Computed values

Compound & Symmetry & Functional & Result \\
\hline
Tl2CuF4 & I4/mmm & r2SCAN+U & nearest neighbours (Cu–F) 1.89 Å; nearest neighbours (Tl–F) 2.85 Å \\
FeWO$_4$Cl & No. 129 & r2SCAN+U+rVV10 & nearest neighbours (W–O) 1.77 Å; nearest neighbours (Fe–O) 1.96 Å; nearest neighbours (Fe–Cl) 2.27 Å \\
BaGdCuSe$_2$S & No. 63 & r2SCAN+rVV10 & nearest neighbours (Cu–S) 2.41 Å; nearest neighbours (Cu–Se) 2.46 Å; nearest neighbours (Gd–S) 2.74 Å; nearest neighbours (Ba–S) 3.16 Å \\
Ca$_3$AgAu$_2$In$_3$ & No. 189 & r2SCAN meta-GGA & nearest neighbours (Ag–In) 2.86 Å; nearest neighbours (Au–In) 2.94 Å; nearest neighbours (Ca–Au) 3.12 Å \\
Ti$_8$InBi$_2$ & No. 12 & r2SCAN meta-GGA & nearest neighbours (Ti–Ti) 2.78 Å; nearest neighbours (Ti–In) 2.84 Å; nearest neighbours (Ti–Bi) 2.85 Å \\
CsMgSbS$_3$ & No. 11 & r2SCAN+rVV10 & nearest neighbours (Mg–S) 2.43 Å; nearest neighbours (Sb–S) 2.44 Å; nearest neighbours (Cs–S) 3.49 Å \\
Sc$_5$MoN$_6$ & No. 12 & r2SCAN meta-GGA & nearest neighbours (Mo–N) 2.21 Å; nearest neighbours (Sc–N) 2.22 Å \\
Na$_2$GaPuBr$_6$ & No. 146 & r2SCAN+rVV10 & nearest neighbours (Pu–Br) 2.87 Å; nearest neighbours (Na–Br) 2.90 Å; nearest neighbours (Ga–Br) 3.01 Å \\
SrMg6Ni6 & Immm & r2SCAN meta-GGA & nearest neighbours (Ni–Ni) 2.57 Å; nearest neighbours (Mg–Ni) 2.61 Å; nearest neighbours (Sr–Mg) 2.97 Å \\
Rb3TlTh2Se6 & C2/m & r2SCAN+rVV10 & nearest neighbours (Th–Se) 2.75 Å; nearest neighbours (Tl–Se) 3.23 Å; nearest neighbours (Rb–Se) 3.31 Å \\
Li$_4$PbTiO$_6$ & No. 5 & r2SCAN meta-GGA & nearest neighbours (Ti–O) 1.95 Å; nearest neighbours (Li–O) 2.02 Å; nearest neighbours (Pb–O) 2.15 Å \\
MgNbMoO$_6$ & No. 102 & r2SCAN+U & nearest neighbours (Mo–O) 1.90 Å; nearest neighbours (Nb–O) 1.93 Å; nearest neighbours (Mg–O) 2.02 Å \\
Bi$_2$ScO$_6$ & No. 150 & r2SCAN meta-GGA & nearest neighbours (Bi–O) 2.09 Å; nearest neighbours (Sc–O) 2.09 Å \\
Sc5PtAg4 & P4/mmm & r2SCAN meta-GGA & nearest neighbours (Sc–Pt) 2.85 Å; nearest neighbours (Sc–Ag) 2.94 Å \\
C8H8Br2N4O2Re & C2/c & r2SCAN+rVV10 & nearest neighbours (N–H) 1.02 Å; nearest neighbours (C–H) 1.08 Å; nearest neighbours (C–O) 1.16 Å; nearest neighbours (C–N) 1.33 Å; nearest neighbours (Re–C) 1.90 Å; nearest neighbours (Re–Br) 2.53 Å \\
Mg$_3$Cu$_2$Ga$_4$ & No. 12 & r2SCAN meta-GGA & nearest neighbours (Cu–Ga) 2.42 Å; nearest neighbours (Mg–Cu) 2.81 Å \\